{"formula": "Sc4ZnC2Bi", "sg": "P-6m2", "xc": "DFT-PBEsol", "density of states N(E) averaged over approximately EF ± 0.2 eV [states/eV per atom]": 0.673, "Voigt–Reuss–Hill shear modulus [GPa]": 43.81, "VRH-averaged elastic modulus E [GPa]": 112.6, "elastic stiffness constant C11 [GPa]": 185.2, "elastic stiffness constant C12 [GPa]": 63.74, "elastic stiffness constant C13 [GPa]": 44.51}
{"formula": "SrTaNO2", "sg": "I4cm", "xc": "DFT-PBEsol", "Debye temperature derived from elastic moduli [K]": 506.6}
{"formula": "La4Zr3O12", "sg": "R-3", "case": "Va(Zr)^× defect (site 1 of 2), 38-atom cell", "xc": "r²SCAN+D3(BJ)-ATM", "total magnetization of the cell [Bohr magnetons]": 4, "maximum site-projected spin moment [Bohr magnetons]": 0.621}
{"formula": "Ga6AlAs4Sb3", "sg": "Cm", "case": "Va(As)^× defect (site 3 of 4), 42-atom cell", "xc": "r²SCAN+D3(BJ)", "calculated energy gap between occupied and unoccupied states [eV]": 0.000}
{"formula": "Sc4AgZn5", "sg": "P4/mmm", "xc": "DFT-HSE06", "calculated VBM–CBM gap [eV]": 0.00}
{"formula": "KRhF6", "sg": "R-3", "xc": "DFT-HSE06", "volume per atom [Å³/atom]": 15.8}
{"formula": "Ba4Au3", "sg": "R-3m", "case": "(10-11) surface, 9.4 Å film", "xc": "PBEsol+SOC", "density of states N(E) averaged over approximately EF ± 0.2 eV [states/eV per atom]": 0.987}
{"formula": "Y2Ni3Cu", "sg": "P63/mmc", "xc": "DFT-PBEsol", "density of states N(E) averaged over approximately EF ± 0.4 eV [states/eV per atom]": 0.607}
{"formula": "Fe4Al3(101)", "sg": "I4/mmm", "case": "8.7 Å film", "xc": "MEAM (force field)", "surface formation energy [J m⁻²]": 1.98}
{"formula": "WMo5N3", "sg": "P3m1", "case": "neutral W vacancy, 36-atom cell", "xc": "DFT-r2SCAN", "mean radial displacement of the defect's first coordination shell (positive outward) [angstrom]": 0.021, "max. displacement of host atoms [angstrom]": 0.101}
{"formula": "AuAgSb", "sg": "F-43m", "xc": "r²SCAN+SOC", "density of states N(E) averaged over approximately EF ± 0.2 eV [states/eV per atom]": 0.342, "⟨vF⟩ [10⁵ m/s]": 9.407}
{"formula": "FeNi6(10-11)", "sg": "R-3", "case": "8.2 Å film", "xc": "HLE17", "density of states N(E) averaged over approximately EF ± 0.2 eV [states/eV per atom]": 1.064, "spin polarization P close to the Fermi level [%]": -75.39, "maximum site-projected spin moment [Bohr magnetons]": 3.094}
{"formula": "Fe8Ni(100)", "sg": "I4/mmm", "case": "8.4 Å film", "xc": "PET-OMat-S (machine-learned potential)", "surface formation energy [J m⁻²]": 2.63}
{"formula": "HfNb2Si2", "sg": "P4/mbm", "case": "(100) surface, 13.6 Å film", "xc": "r²SCAN+SOC", "surface formation energy [J m⁻²]": 2.76}
{"formula": "SrPdCuGe2", "sg": "I-4m2", "case": "(100) surface, 6.5 Å film", "xc": "BEEF-vdW", "remark": "doubtful: it includes the strain energy of another functional's geometry", "surface formation energy [J m⁻²]": 0.92}
{"formula": "In2Ga2Al3Sb7", "sg": "P1", "case": "Te(Sb) defect (site 3 of 7), 1 in 14", "xc": "DFT-r2SCAN", "a-axis length [angstrom]": 4.472, "b lattice parameter [angstrom]": 7.703, "c lattice constant [angstrom]": 13.32, "mean distance between the dopant and its 4 nearest neighbours [angstrom]": 2.807, "ΔV_atom/V_atom [%]": 1.354}
{"formula": "W2TiMoTe8", "sg": "Pmm2", "case": "In(Ti) defect, 1 in 4", "xc": "DFT-r2SCAN", "density of states N(E) averaged over approximately EF ± 0.4 eV [states/eV per atom]": 0.376}
{"formula": "Y2Cu4AlGe3", "sg": "P-4m2", "xc": "r²SCAN+SOC", "density of states N(E) averaged over approximately EF ± 0.4 eV [states/eV per atom]": 0.306}
{"formula": "FeCo3Ni8", "sg": "P-31m", "xc": "r²SCAN+rVV10", "volume per atom [Å³/atom]": 10.5}
{"formula": "NiCu4Al2", "sg": "Cm", "case": "(010) surface, 8.9 Å film", "xc": "HSEsol", "WF [eV]": 4.57}
{"formula": "CsRbTeSe", "sg": "P3m1", "xc": "DFT (LDA)", "calculated largest eigenvalue gap in the neighborhood of the Fermi level [eV]": 0.533, "calculated energy gap between occupied and unoccupied states [eV]": 0.533}
{"formula": "Ni2In3(11-20)", "sg": "P-3m1", "case": "8.7 Å film", "xc": "DFT-PBEsol", "density of states N(E) averaged over approximately EF ± 0.2 eV [states/eV per atom]": 0.482}
{"formula": "TaMnB4", "sg": "P6/mmm", "case": "B(Mn)^× defect, 48-atom cell", "xc": "DFT-PBEsol", "density of states N(E) averaged over approximately EF ± 0.4 eV [states/eV per atom]": 0.294, "spin polarization P close to the Fermi level [%]": -11.82, "maximum site-projected spin moment [Bohr magnetons]": 2.093}
{"formula": "Ba2CN2Br2", "sg": "C2/m", "xc": "HSEsol", "calculated largest eigenvalue gap in the neighborhood of the Fermi level [eV]": 4.849, "calculated energy gap between occupied and unoccupied states [eV]": 4.849}